Computed values

## CsCaTmCl6 (P312, #149)
r²SCAN+rVV10 results
distance to the next valence band: 0.00 eV